Calculated properties

## InN in P63mc, B on In's site at the I2 stacking fault on (0001), charge 0
PBEsol on r²SCAN geometries results
remark: not checked against measurements; a lower structure may be missing
E_seg at the site nearest the fault plane, negative for binding: -0.136 eV
segregation energy on the site near the fault that is lowest in r2SCAN but not in this method, negative if bound: -0.011 eV